Simulation summary

| Compound | Space group | System | Functional | Remark | Result |
|---|---|---|---|---|---|
| [Fe(C2H7NO)(H2O)5]3+ (solvent: water) | - | octahedral, sextet, ligand bound by 1 alcohol O, protonated at amine N; ligand, in any protonation state: ethanolamine | B3LYP-D4/C-PCM with no outer waters | - | largest harmonic vibrational wave number ν̃ 3812 1/cm |
| nitrided SiO2 on Si(001) | - | Si atom (bonded to 1 H at 1.63 Å, 1 O at 1.64 Å and 2 Si at 2.33 Å; bonded to the added H; 1.3 Å into the Si from the interface) at a regular Si-Si bond with added H (charge +1; 1.2 Å into the Si from the interface) in a stack | HSE06 ΔSCF | atoms' shifts narrowly missed their lab check; one small model of the interface; the frozen core made Si's shifts 12% too large in test molecules | Si 2p CLS vs. the average BE inside defect-free Si 2.14 eV |
| β-Si3N4(0001) surface with 6.0 NH2 and 6.0 NH groups per nm² | - | O atom (in C8H8O2Ru; bonded to C; one of 2 alike) of the adsorbed product of the step Ru(chd)(CO)3 → Ru(chd)(CO)2* + CO (chd = 1,3-cyclohexadiene), coverage 0.67 per nm² | r2SCAN on r2SCAN+rVV10 geometries | the product may have lower forms | O Bader charge (ground state) -1.19 e; net Bader charge of the core-ionized oxygen atom, core-hole charge included -0.70 e; gain in QTAIM electron population of the adsorbate due to the core hole (exaggerates the charge transfer) 0.13; max–min spread in initial-state O 1s chemical shifts among like atoms 0.09 eV |
| 4H-SiC | P6_3mc, #186 | N replacing C adjacent to an O interstitial, 4H polytype, charge +1, on the C site with 4 Si at 1.88 to 1.90 Å, atom: Si with 1 O at 1.59 Å, 2 C at 1.82 Å and 1 N at 1.88 Å, 1.6 Å from the defect | HSE06 ΔSCF on r2SCAN geometries | such values missed their lab check; the frozen core may make Si's shifts 10 to 20% too large | silicon 2p core-electron binding energy minus its value at the same site in the defect-free lattice 1.39 eV; Si 2p BE shift referenced to the mean over Si sites in the pristine host 1.41 eV |
| aqueous conversion of [Mg(NH2OH)(OH)(H2O)4]⁺ (octahedral, singlet, ligand bound by 1 amine N, protonated at O on N) to [Mg(NH2OH)(OH)(H2O)3]⁺ (trigonal bipyramidal, singlet, ligand bound by 1 amine N, protonated at O on N) | - | balanced by liquid water; ligand, in any protonation state: hydroxylamine | PBE0-D3(BJ)/SMD//B3LYP-D4 with no outer waters | not checked against measurements | Gibbs energy change under standard-state conditions at 25 °C 17.3 kJ/mol |
| rhombohedral BaTiO3 | R3m | B on Ba's site | DFT-HSE06 | not converged with the cell's size; this method missed its lab check on levels | ZPL energy for hole capture by the 0 charge state 3.46 eV; lattice relaxation energy for hole capture by the 0 charge state 0.86 eV; mean energy of the phonons coupled to hole capture by a centre of charge 0 84 meV; lower limit of the Huang-Rhys parameter for hole capture at q = 0 10.2; classical hole capture barrier (q = 0) 1.98 eV; peak emission energy Eem for hole capture at charge 0 (if radiative) 2.61 eV |
| gas-phase ligand exchange Rh(cod)Cp + AlH3 → RhH(cod) + AlH2Cp | - | cod: 1,5-cyclooctadiene | ωB97X-D3(BJ) | - | S(products) − S(reactants) at 298 K and 1 bar 44.4 J/(mol K); change in zero-point energy on reaction 3.9 kJ/mol |
| fluorinated monoclinic ZrO2(-111), with 18.0 F per nm² | - | reaction Zr* + 4 F* + 2 HNMe2(g) → Zr vacancy + ZrF2(NMe2)2(g) + 2 HF(g) at a top Zr atom (originally bonded to already come out onto the surface, 6.4 Å from its site, and has 6 F), in a rebuilt form of the surface, 1.33 nm² cell | rev-vdW-DF2//r2SCAN+rVV10 | r2SCAN+rVV10 missed its lab check on which materials etch; the surface has many rebuilt forms, and lower ones may exist; the surface is metastable, as it has a lower form | overall reaction energy per removed atom 4.23 eV |